Computed values

r2SCAN gives Fe3Co2Rh (P4/mmm, #123) a site moments (Co) of 1.99 μB and a site moments (Rh) of 1.02 μB.
r2SCAN predicts that V2W (P-3m1) has a site moments (V) of 0.18 μB and a site moments (W) of -0.04 μB.
r2SCAN gives V5CoRu6 (Cmmm, #65) a site moments (Co) of 2.12 μB.
r²SCAN+rVV10 predicts that NiPS4 (C2/m, #12) has a site moments (Ni) of 0.70 μB.